Simulation summary

Task: estimate the r2SCAN meta-GGA result for WNi2Ga (space group #123).
Answer: second-order elastic constant C13 191.3 GPa, second-order elastic constant C33 253.2 GPa, second-order elastic constant C44 138.8 GPa, Poisson's ratio (Voigt–Reuss–Hill average) 0.326, isotropic aggregate VP 5.245 km s⁻¹ and vt (polycrystal) 2.663 km s⁻¹